| crystal | symmetry | method | result |
|---|---|---|---|
| Zn₂GaAl₃O₈ | R3̄m | GGA-PBEsol | CBM effective mass 0.31 m_0 |
| Hf₃MoC₄ | Pm3̄m | MACE-MPA-0 (machine-learned potential) | Hill-averaged shear modulus GH 208.2 GPa; Hill-averaged Young's modulus 511.0 GPa; elastic stiffness c11 639.0 GPa; elastic stiffness c12 148.4 GPa; elastic stiffness c44 186.6 GPa; ν (Hill average) 0.227 |